Crystal, Symmetry, Theory, Distance to the next valence band of its spin [eV]
SrNi2(PO4)2·2H2O, C2/m, r2SCAN+U, 0.23
Mn2SrRaO6, P6_3/mmc, r2SCAN+U, 0.05